Calculated properties

* tetragonal Cs₂EuP₄O₁₂ in I4̄: r²SCAN shifted to the HSE06 gap ordinary refractive index at 589 nm 1.56, nc(589 nm) 1.58
* monoclinic BiCdO₂At in P2₁/m: r²SCAN shifted to the HSE06 gap+SOC index of refraction along b at a wavelength of 589 nm 2.73, RI at 589 nm (vibration direction 43° from a) 2.91, index of refraction at 589 nm for light polarized 35° from the c-axis 2.95
* Cs2ThPu3O12 in C2/m: r²SCAN shifted to the HSE06 gap RI at 589 nm (vibration direction 11° from a) 2.16, index of refraction along b at a wavelength of 589 nm 2.22, index of refraction at 589 nm for light polarized 45° from the c-axis 2.45
* trigonal strontium zinc oxide in P3₁21: r²SCAN shifted to the HSE06 gap ordinary refractive index at 589 nm 1.89, nc(589 nm) 1.88
* monoclinic RbBiCrI₆ in C2: r²SCAN+U+rVV10 shifted to the HSE06 gap index of refraction at 589 nm for light polarized 16° from the c-axis 2.13, refractive index for 589 nm light polarised at an angle of 14° to the b-axis 2.22, RI at 589 nm (vibration direction 24° from a) 2.23
* LiLaHf2N4 in Cmcm: r²SCAN shifted to the HSE06 gap refractive index na at 589 nm 3.74, index of refraction along b at a wavelength of 589 nm 3.11, nc(589 nm) 2.93
* tetragonal Rb₅PdO₂I in P4/mmm: r²SCAN+rVV10 shifted to the HSE06 gap ordinary refractive index at 589 nm 2.14, nc(589 nm) 1.85
* tetragonal CaPuV₂O₈ in I4̄m2: r²SCAN shifted to the HSE06 gap ordinary refractive index at 589 nm 2.09, nc(589 nm) 2.28
* orthorhombic Rb₂LiGeBr₅ in Cmc2₁: r²SCAN+rVV10 shifted to the HSE06 gap refractive index na at 589 nm 2.02, index of refraction along b at a wavelength of 589 nm 1.98, nc(589 nm) 1.95
* tetragonal AgPbSeF in P4/nmm: r²SCAN shifted to the HSE06 gap ordinary refractive index at 589 nm 3.63, nc(589 nm) 2.94
* tetragonal Li₂Ti₂CoRhSi₂ in P4̄m2: r²SCAN shifted to the HSE06 gap ordinary refractive index at 589 nm 5.61, nc(589 nm) 5.69
* Cs2SrCrI6 in C2/m: r²SCAN+U+rVV10 shifted to the HSE06 gap index of refraction at 589 nm for light polarized 45° from the c-axis 1.88, index of refraction along b at a wavelength of 589 nm 1.93, RI at 589 nm (vibration direction 38° from a) 1.96
* Na2GeSiS4 in Pmn21: r²SCAN shifted to the HSE06 gap refractive index na at 589 nm 2.80, index of refraction along b at a wavelength of 589 nm 2.21, nc(589 nm) 2.31
* C20H26CdN4O12S2 in P-1: r²SCAN+rVV10 shifted to the HSE06 gap RI at 589 nm (vibration direction 14° from a) 1.56, refractive index for 589 nm light polarised at an angle of 23° to the b-axis 1.83, index of refraction at 589 nm for light polarized 38° from the c-axis 1.93
* monoclinic BaAl₂Ge₂O₈ in P2₁/c: r²SCAN shifted to the HSE06 gap index of refraction at 589 nm for light polarized 19° from the c-axis 1.62, RI at 589 nm (vibration direction 19° from a) 1.63, index of refraction along b at a wavelength of 589 nm 1.63
* rhombohedral Tl₃Bi₃US₈ in R3̄m: r²SCAN+rVV10 shifted to the HSE06 gap ordinary refractive index at 589 nm 3.51, nc(589 nm) 3.44
* trigonal MnGeTeO₆ in P3̄1c: r²SCAN+U shifted to the HSE06 gap ordinary refractive index at 589 nm 1.97, nc(589 nm) 1.90
* tetragonal Cs₂CdSnTe₄ in I4̄2m: r²SCAN+rVV10 shifted to the HSE06 gap ordinary refractive index at 589 nm 2.77, nc(589 nm) 3.11
* monoclinic Rb₂Nd₂ZrSe₆ in C2/m: r²SCAN+rVV10 shifted to the HSE06 gap index of refraction at 589 nm for light polarized perpendicular to the ab-plane 2.39, refractive index na at 589 nm 2.73, index of refraction along b at a wavelength of 589 nm 2.75
* triclinic C₁₂H₁₂O₃ in P1̄: r²SCAN+rVV10 shifted to the HSE06 gap index of refraction at 589 nm for light polarized 39° from the c-axis 1.58, RI at 589 nm (vibration direction 20° from a) 1.85, refractive index for 589 nm light polarised at an angle of 54° to the b-axis 2.30
* monoclinic gallium antimonate in P2₁/c: r²SCAN shifted to the HSE06 gap index of refraction at 589 nm for light polarized 29° from the c-axis 1.94, index of refraction along b at a wavelength of 589 nm 1.95, RI at 589 nm (vibration direction 52° from a) 2.02
* monoclinic K₂Ru₃O₈ in C2/m: r²SCAN shifted to the HSE06 gap index of refraction at 589 nm for light polarized 9° from the c-axis 2.50, n(589 nm) nearly ⊥ bc 2.15, index of refraction along b at a wavelength of 589 nm 3.25
* monoclinic Pd(NO₃)₂·2H₂O in P2₁/c: r²SCAN+rVV10 shifted to the HSE06 gap RI at 589 nm (vibration direction 27° from a) 1.63, index of refraction along b at a wavelength of 589 nm 1.82, index of refraction at 589 nm for light polarized 34° from the c-axis 1.87
* orthorhombic AmClF₂ in Cmcm: r²SCAN shifted to the HSE06 gap refractive index na at 589 nm 1.78, index of refraction along b at a wavelength of 589 nm 1.83, nc(589 nm) 1.73
* trigonal CaAg₅SbO₆ in P3̄1c: r²SCAN shifted to the HSE06 gap ordinary refractive index at 589 nm 2.60, nc(589 nm) 2.54
* monoclinic C₁₆H₁₂O₃ in P2₁: r²SCAN+rVV10 shifted to the HSE06 gap index of refraction at 589 nm for light polarized 28° from the c-axis 1.92, index of refraction along b at a wavelength of 589 nm 2.02, RI at 589 nm (vibration direction 22° from a) 2.16
* Na3InAs2 in P21/c: r²SCAN shifted to the HSE06 gap index of refraction at 589 nm for light polarized 35° from the c-axis 3.61, index of refraction along b at a wavelength of 589 nm 3.66, RI at 589 nm (vibration direction 32° from a) 3.89
* monoclinic CsMnS₂ in C2/m: r²SCAN+rVV10 shifted to the HSE06 gap RI at 589 nm (vibration direction 31° from a) 2.08, index of refraction at 589 nm for light polarized 55° from the c-axis 2.27, index of refraction along b at a wavelength of 589 nm 2.37
* monoclinic Mn₇CrO₁₆ in P2/m: r²SCAN+U shifted to the HSE06 gap index of refraction at 589 nm for light polarized 16° from the c-axis 2.58, index of refraction along b at a wavelength of 589 nm 2.58, RI at 589 nm (vibration direction 16° from a) 2.72
* monoclinic Rb₂SbClF₆ in C2/m: r²SCAN shifted to the HSE06 gap index of refraction along b at a wavelength of 589 nm 1.43, RI at 589 nm (vibration direction 18° from a) 1.45, index of refraction at 589 nm for light polarized 40° from the c-axis 1.45
* monoclinic Bi₂CoGaO₆ in Cm: r²SCAN+U shifted to the HSE06 gap RI (589 nm, ⊥ bc plane) 2.35, index of refraction along b at a wavelength of 589 nm 2.40, nc(589 nm) 2.46
* orthorhombic bismuth tantalate in Pnc2: r²SCAN shifted to the HSE06 gap+SOC refractive index na at 589 nm 2.52, index of refraction along b at a wavelength of 589 nm 2.41, nc(589 nm) 2.26